First-principles data

compound	symmetry	functional	E_f [eV per atom]
Na3LiH8N4	C2, no. 5	PET-OMAD-S (machine-learned potential)	-0.44